Calculated properties

Lead replacing tin in Ta₆CoSn₂ (space group P31m, no. 157) (1 in every 6 substituted) was studied in rev-vdW-DF2 (remark: doubtful: it includes the strain energy of another functional's geometry), where its energy of substitution equals 1.20 eV.